intermetallic Sc<sub>5</sub>SnBi<sub>4</sub> (110) surface [I4/m], 6.6 Å thick film by DFT-HSE06 → D(E) averaged from about 0.2 eV below to about 0.2 eV above E<sub>F</sub> 0.457 states/eV per atom
erbium nickel carbide (ErNiC<sub>2</sub>) [Amm2], (010) surface, 4.5 Å thick film by DFT-PBEsol (remark: doubtful) → D(E) averaged from about 0.2 eV below to about 0.2 eV above E<sub>F</sub> 2.117 states/eV per atom
ordered YTe<sub>0.5</sub>S<sub>0.5</sub> (11-20) surface [R3m], 5.9 Å thick film by DFT-HSE06 → D(E) averaged from about 0.2 eV below to about 0.2 eV above E<sub>F</sub> 0.471 states/eV per atom
AsP [R-3m], 2D sheet, 3-layer stack by BEEF-vdW → D(E) averaged from about 0.2 eV below to about 0.2 eV above E<sub>F</sub> 0.141 states/eV per atom
scandium palladium silicide (Sc<sub>6</sub>PdSi<sub>2</sub>) [P-62m] by DFT-PBEsol → D(E) averaged from about 0.2 eV below to about 0.2 eV above E<sub>F</sub> 1.572 states/eV per atom, VRH shear modulus G 33.98 GPa, VRH-averaged elastic modulus E 90.23 GPa, C<sub>11</sub> 126.5 GPa, C<sub>12</sub> 77.01 GPa, C<sub>13</sub> 69.82 GPa
intermetallic UAu<sub>2</sub> (10-10) surface [P6/mmm], 4.1 Å thick film by DFT-r2SCAN (remark: not the ground state) → D(E) averaged from about 0.2 eV below to about 0.2 eV above E<sub>F</sub> 0.813 states/eV per atom, spin polarisation near the Fermi level 63.11 %, highest spin moment of any atom 3.311 μ_B
Sc<sub>4</sub>SiSe<sub>3</sub> (100) surface [I4/mmm], 8.1 Å thick film by DFT-r2SCAN (remark: doubtful) → D(E) averaged from about 0.2 eV below to about 0.2 eV above E<sub>F</sub> 0.382 states/eV per atom
intermetallic NbIrIn (10-10) surface [P-62m], 13.3 Å thick film by DFT-PBEsol → D(E) averaged from about 0.2 eV below to about 0.2 eV above E<sub>F</sub> 0.576 states/eV per atom
intermetallic Pt<sub>2</sub>Cu [Cmcm] by MS1 → D(E) averaged from about 0.2 eV below to about 0.2 eV above E<sub>F</sub> 0.958 states/eV per atom
intermetallic Pt<sub>3</sub>Ag<sub>7</sub>, slab cut parallel to the (110) plane, slab thickness ca. 9 Å, Miller indices {111} in the underlying cubic lattice, Cu substitution at the outermost Ag positions by DFT-PBEsol (remark: doubtful) → D(E) averaged from about 0.2 eV below to about 0.2 eV above E<sub>F</sub> 0.557 states/eV per atom
nickel vanadium sulfide (NiV<sub>2</sub>S<sub>4</sub>) [C2/m] by DFT-PBEsol → D(E) averaged from about 0.2 eV below to about 0.2 eV above E<sub>F</sub> 0.720 states/eV per atom
intermetallic MnPd<sub>4</sub>Cu<sub>4</sub>, slab cut parallel to the (110) plane, ~11 Å thick, indexed on the ordered crystal's axes by vdW-DF2 → D(E) averaged from about 0.2 eV below to about 0.2 eV above E<sub>F</sub> 0.438 states/eV per atom, spin polarisation near the Fermi level -1.32 %, highest spin moment of any atom 3.558 μ_B
intermetallic Pt<sub>3</sub>Ni (100) surface [I4/mmm], 3.8 Å thick film by DFT-r2SCAN (remark: doubtful) → D(E) averaged from about 0.2 eV below to about 0.2 eV above E<sub>F</sub> 1.222 states/eV per atom
lanthanum silver copper germanide (LaAgCuGe<sub>2</sub>) [I-4m2] by DFT-HSE06 → D(E) averaged from about 0.2 eV below to about 0.2 eV above E<sub>F</sub> 0.219 states/eV per atom
intermetallic Au<sub>3</sub>Ag<sub>4</sub> (100) surface [C2/m], 12.3 Å thick film by DFT-PBEsol (remark: doubtful) → D(E) averaged from about 0.2 eV below to about 0.2 eV above E<sub>F</sub> 0.253 states/eV per atom
TiNbMo4Ru2 [R-3m], (11-20) surface, 11.0 Å film by DFT-HSE06 → D(E) averaged from about 0.2 eV below to about 0.2 eV above E<sub>F</sub> 0.770 states/eV per atom
Zr4Al [I4/m], (110) surface, 19.8 Å film by r²SCAN+SOC → D(E) averaged from about 0.2 eV below to about 0.2 eV above E<sub>F</sub> 1.267 states/eV per atom
intermetallic Zr<sub>2</sub>TiIr<sub>2</sub>In<sub>3</sub> [Amm2] by DFT-r2SCAN → D(E) averaged from about 0.2 eV below to about 0.2 eV above E<sub>F</sub> 0.325 states/eV per atom
intermetallic Mn<sub>2</sub>Zn<sub>5</sub> (110) surface [C2/c], 8.6 Å thick film by r²SCAN+rVV10 (remark: not the ground state) → D(E) averaged from about 0.2 eV below to about 0.2 eV above E<sub>F</sub> 0.479 states/eV per atom, highest spin moment of any atom 4.112 μ_B
intermetallic Sc<sub>4</sub>Ru<sub>2</sub>ZnGa (11-20) surface [R-3m], 9.1 Å thick film by DFT-PBEsol → D(E) averaged from about 0.2 eV below to about 0.2 eV above E<sub>F</sub> 0.752 states/eV per atom
Pd2ZnIn2 [P4/mbm] by DFT-PBEsol → D(E) averaged from about 0.2 eV below to about 0.2 eV above E<sub>F</sub> 0.251 states/eV per atom
TaIr [I41/amd], (101) surface, 10.6 Å film by mBEEF → D(E) averaged from about 0.2 eV below to about 0.2 eV above E<sub>F</sub> 0.774 states/eV per atom
Ga3NAsSb [Imm2], (100) surface, 11.2 Å film by r²SCAN+SOC → D(E) averaged from about 0.2 eV below to about 0.2 eV above E<sub>F</sub> 0.091 states/eV per atom
Pt8Te [I4/mmm], (001) surface, 7.9 Å film by mBEEF → D(E) averaged from about 0.2 eV below to about 0.2 eV above E<sub>F</sub> 1.111 states/eV per atom
sodium cadmium arsenide (NaCd<sub>4</sub>As<sub>3</sub>) [R-3m], (11-20) surface, 11.1 Å thick film by SOGGA → D(E) averaged from about 0.2 eV below to about 0.2 eV above E<sub>F</sub> 0.086 states/eV per atom
Nb2V2CN3 [P3m1], (11-20) surface, 7.2 Å film by DFT-PBEsol → D(E) averaged from about 0.2 eV below to about 0.2 eV above E<sub>F</sub> 0.540 states/eV per atom, spin polarisation near the Fermi level 13.47 %, highest spin moment of any atom 0.907 μ_B
intermetallic TiTaMn [I4mm] by DFT-PBEsol → D(E) averaged from about 0.2 eV below to about 0.2 eV above E<sub>F</sub> 0.961 states/eV per atom, mean Fermi velocity ⟨v<sub>F</sub>⟩ 3.242 10⁵ m/s, VRH shear modulus G 76.70 GPa, VRH-averaged elastic modulus E 203.4 GPa, C<sub>11</sub> 372.1 GPa, C<sub>12</sub> 95.75 GPa
intermetallic MoNi<sub>2</sub>, slab cut parallel to the (001) plane, ~8 Å slab cut parallel to {0001} of the hexagonal parent structure, with Cu occupying the outermost Ni sites by DFT (LDA) → D(E) averaged from about 0.2 eV below to about 0.2 eV above E<sub>F</sub> 0.565 states/eV per atom
LaRh<sub>2</sub>SbAs (100) surface [P4/nmm], 6.6 Å thick film by DFT-PBEsol → D(E) averaged from about 0.2 eV below to about 0.2 eV above E<sub>F</sub> 0.842 states/eV per atom
intermetallic SrCo<sub>2</sub>Ga<sub>2</sub>, slab cut parallel to the (100) plane, thickness ~10 Å, Sn replacing the outermost Ga atoms by DFT (LDA) → D(E) averaged from about 0.2 eV below to about 0.2 eV above E<sub>F</sub> 0.797 states/eV per atom, spin polarisation near the Fermi level -27.66 %, highest spin moment of any atom 0.898 μ_B
Y3Fe2B2N3 [I4/mmm], (100) surface, 6.8 Å film by vdW-DF2 → D(E) averaged from about 0.2 eV below to about 0.2 eV above E<sub>F</sub> 0.512 states/eV per atom, spin polarisation near the Fermi level -28.20 %, highest spin moment of any atom 1.915 μ_B
Ti5In4Ga [P4/mmm], (110) surface, 8.3 Å film by DFT-HSE06 → D(E) averaged from about 0.2 eV below to about 0.2 eV above E<sub>F</sub> 0.750 states/eV per atom